Q: What does r2SCAN+rVV10 give for BCl3 on a GaN(0001) slab with 75% as many F as top Ga atoms (adsorbed as the whole molecule, 0.95 per square nanometre) (remark: the slab has an unscreened polarization field; a bond of the surface opens)?
A: The shortest bond length between an Cl atom of the adsorbate and an Ga atom of the surface is 2.36 angstrom, the shortest bond length between an B atom of the adsorbate and an F atom of the surface is 1.41 angstrom and the largest Δd(B-Cl) on adsorption is 0.193 angstrom.